Task: estimate the SevenNet-l3i5 (machine-learned potential) result for 1T-tungsten disulfide (space group P-3m1, no. 164) (at a pressure of 1 GPa) (remark: doubtful: it includes the strain energy of another functional's geometry).
Answer: enthalpy difference with respect to the 2H (trigonal prismatic) structure 236.4 meV/atom